First-principles data

Compound; Symmetry; Theory; Remark; Result
BaCoO2; Cmcm; r2SCAN; the magnetic order is undecided; "largest atomic moment 0.89 μB; magnetisation 0.00 T; lead of parallel spins over the best other order -1 meV per magnetic atom"
(11-20)-oriented LuScO3 surface; P63cm; r2SCAN; -; surface energy 1.17 J/m2
(111)-oriented cubic Li3Sb surface; -; r2SCAN+rVV10; may be polar; surface energy 0.85 J/m2
NaGdCl4; P-1; HSE06; -; theoretical band gap 5.66 eV